Calculated properties

* monoclinic K3Ca2TaO6 (C2/m), (10-1) surface plane: r²SCAN surface energy 0.60 J/m2
* DyReB4 (Pbam): r²SCAN density 10.51 g/cm³, states at Fermi level 0.25 per eV per atom
* rhombohedral PdHfF6 (R-3): HSE computed band gap 4.40 eV
* trigonal LiGeSbTe3 (P3m1), (11-20) surface plane: r2SCAN+rVV10 surface energy 0.47 J/m2
* monoclinic TmP5 (P2_1/m): r2SCAN+rVV10 shear modulus 51 GPa, Young's modulus 125 GPa
* WC-type HfS, (0001) surface plane: r2SCAN+rVV10 surface energy 2.05 J/m2
* Cu3TaSe2S2 (Cmm2): HSE computed least direct gap 3.23 eV, computed band gap with spin-orbit coupling 2.63 eV, density 5.43 g/cm³, energy above competing phases -1 meV/atom
* HfZr4O (C2/c), (40-1) surface: r²SCAN surface energy 2.01 J/m2
* full-Heusler Fe2VGa: LDA volume 10.9 Å³/atom
* 2H-MoSeS (P6_3mc): optB86b-vdW volume 19.1 Å³/atom
* Bi2Al4O9 (Pbam), (010) surface: r²SCAN ionization energy 5.88 eV
* orthorhombic ZnSiAsP (I2_12_12_1): HSE computed band gap 1.86 eV
* skutterudite Sn3Ir2Te3: the study of doping limits (r2SCAN+rVV10, against HSE06's band edges) n-type doping limit below the conduction-band bottom 0.22 eV, p-type doping limit above the valence-band top -0.59 eV
* trigonal ScGeO3 (P-31m): HSE computed band gap 4.32 eV
* tetragonal ThNBr (P4/nmm): r2SCAN+rVV10 net moment 0.00 μB/atom
* tetragonal AgPb7Al16Te32 (I422): HSEsol energy of formation -0.49 eV/atom